Computed values

r²SCAN gives F5KTe in Pbcm a formation energy of -2.58 eV/atom.
r2SCAN+rVV10 gives CaHfBi in P4/nmm a resistivity times mean free path along worst axis of 547 ×10⁻¹⁶ Ω m².
r2SCAN+rVV10 gives Ba2SmInTe5 in Cmc21 an electron effective mass of 0.26 m_e.
r2SCAN+rVV10 gives Ba2Cd2P3 in C2/m an electron mass (along b) of 0.29 m_e, an electron mass (at 15° from the normal to the ab plane) of 0.33 m_e and an electron mass (at 15° from a) of 2.9 m_e.
r²SCAN predicts that MoW14Zr in Cmmm has a width of hyperbolic range of 0.00 eV and a mean interband ε2 from 800 to 2500 nm of 33.
r²SCAN gives NiS2Zr in Pnma an interband ε2 (3 eV) of 9.5 and an interband ε2 (5 eV) of 6.6.
r2SCAN+rVV10 shifted to the HSE06 gap gives KRaS4Ta in P21/m an onset of direct absorption at 1 per μm of 3.80 eV, a calculated onset above band gap of 0.26 eV, an onset of direct absorption at 10 per μm of 3.96 eV, a direct absorption at 589 nm of 0.00 per μm and an efficiency of an ideal solar cell 0.5 μm thick by direct absorption of 0.3 %.
HSE06 predicts that K3NdO6Sm2 in C2/m (remark: 4f levels left out) has a calculated least direct gap of 5.32 eV.
r2SCAN+rVV10 predicts that Br8Na2NbTl in P-1 has a formation energy of -1.20 eV/atom.
r²SCAN gives Ge2NY4 in I4/mmm a unscreened plasma energy of free electrons of 2.59 eV, a least unscreened plasma energy over polarisations of 2.50 eV, a lowest plasmon of 13.99 eV, a sunlight absorbed by an opaque piece of 57 %, a daylight through a 10 nm film of 32 % and a width of hyperbolic range of 0.00 eV.
r2SCAN+U predicts that Li2Mn3O8Sn in Cmc21 has an electrons per atom (filled shells, Mn 3d) of 4.9, a band centre from the valence band top (filled shells, Mn 3d) of -4.19 eV, an electrons per atom (filled shells, Sn 5s) of 0.6, a band centre from the valence band top (filled shells, Sn 5s) of -7.28 eV, an electrons per atom (filled shells, Sn 5p) of 0.9 and a band centre from the valence band top (filled shells, Sn 5p) of -4.92 eV.
r²SCAN gives AgSc2Y in P4mm an electrons per atom (filled shells, Y 4d) of 2.2, a band centre from the Fermi level (filled shells, Y 4d) of -1.20 eV, an electrons per atom (filled shells, Sc 3d) of 1.8, a band centre from the Fermi level (filled shells, Sc 3d) of -0.98 eV, an electrons per atom (filled shells, Ag 4d) of 9.7 and a band centre from the Fermi level (filled shells, Ag 4d) of -5.28 eV.
r²SCAN gives CaMg2Pd4Sc in R-3m an absorption of a small sphere in water (400 to 700 nm) of 34 μm²/μm³ and an absorption of a small sphere in water (700 to 1350 nm) of 3.9 μm²/μm³.
r²SCAN gives CaLaPdSi2 in C2/m a nearest neighbours (Si–Si) of 2.36 Å, a nearest neighbours (Pd–Si) of 2.48 Å, a nearest neighbours (Ca–Si) of 3.07 Å and a nearest neighbours (La–Pd) of 3.16 Å.
r²SCAN gives Ta2AlC in R3m a states at the Fermi level per eV per atom of its element (Ta 5d) of 0.52, a states at the Fermi level per eV per atom of its element (Al 3p) of 0.080 and a states at the Fermi level per eV per atom of its element (C 2p) of 0.069.
r²SCAN predicts that AuLa2P4Pd3 in P-4m2 has a calculated band gap of 0.00 eV.
r²SCAN gives Co5Fe in Cmmm a formation energy of -0.01 eV/atom.
r²SCAN predicts that Mg2Zr2GaAl in P-6m2 has a states at the Fermi level per eV per atom of its element (Zr 4d) of 0.72, a states at the Fermi level per eV per atom of its element (Ga 4s) of 0.003, a states at the Fermi level per eV per atom of its element (Ga 4p) of 0.075 and a states at the Fermi level per eV per atom of its element (Al 3p) of 0.062.
r2SCAN+rVV10 predicts that Al2Ca2Se5 in P-3m1 has an elastic constant (C11) of 83.0 GPa, an elastic constant (C12) of 31.8 GPa, an elastic constant (C13) of 17.5 GPa, an elastic constant (C33) of 51.0 GPa, an elastic constant (C44) of 14.2 GPa and an elastic constant (C14) of -0.4 GPa.
r²SCAN predicts that Se3V2 in P-1 has a magnetic moment of 0.80 μB/atom.
r²SCAN gives Ba2Zn3Ga4Sn in P-4m2 a mean Bader basin volume (Ba) of 26.4 Å³, a mean Bader basin volume (Zn) of 19.7 Å³, a mean Bader basin volume (Ga) of 22.4 Å³ and a mean Bader basin volume (Sn) of 27.5 Å³.
r²SCAN gives IrMg3Y in P21/m a plasma frequency of 3.98 eV, a rms Fermi velocity of 4.86 ×10⁵ m/s, a resistivity times mean free path of 16.6 ×10⁻¹⁶ Ω m², a lowest plasma frequency of 3.54 eV, a highest plasma frequency of 4.59 eV and a resistivity times mean free path along best axis of 12.5 ×10⁻¹⁶ Ω m².
HSE06 gives Nd2PmSe6Tl3 in C2/m (remark: 4f levels left out) a calculated band gap of 1.65 eV.
r²SCAN predicts that Al2AuCu5 in Pbam has a mean Bader basin volume (Cu) of 13.4 Å³, a mean Bader basin volume (Au) of 21.7 Å³ and a mean Bader basin volume (Al) of 7.4 Å³.
r²SCAN gives AgAu3Sn4Sr2 in P-4m2 a unscreened plasma energy of free electrons of 5.16 eV, a least unscreened plasma energy over polarisations of 4.66 eV, a lowest plasmon of 11.85 eV, a plasmonic quality −ε1/ε2 at 633 nm of 0.37, a sunlight absorbed by an opaque piece of 38 % and a daylight through a 10 nm film of 38 %.
r2SCAN+rVV10 gives AgBrHgS in Pmma a gap slope with pressure of -32.1 meV/GPa, a calculated gap slope with log volume of 0.79 eV and a hydrostatic bulk modulus of 24.7 GPa.
r²SCAN predicts that Ag3La2Sn6 in Cmcm has a resistivity times mean free path along worst axis of 41.0 ×10⁻¹⁶ Ω m².
r²SCAN gives CaGa4Nb2 in I4/mmm a mean Bader basin volume (Ca) of 13.2 Å³, a mean Bader basin volume (Nb) of 17.3 Å³ and a mean Bader basin volume (Ga) of 20.0 Å³.
r²SCAN gives CaCu2Pd4 in I4/mmm a volume of 15.8 Å³/atom.
r²SCAN predicts that MgZrCoNi in F-43m has a colour CIELAB (L*) of 77, a colour CIELAB (a*) of 2, a colour CIELAB (b*) of 5 and a colour CIELAB (C*) of 6.
r²SCAN gives AgGa3Sn in P21/m a field gradient Vzz (Ag) of 2.63 ×10²¹ V/m², a field gradient's asymmetry (Ag) of 0.12, a field gradient Vzz (Sn) of -2.31 ×10²¹ V/m² and a field gradient's asymmetry (Sn) of 0.21.
r²SCAN gives Nb2O15P4 in P-1 a distance to the next valence band of 0.00 eV.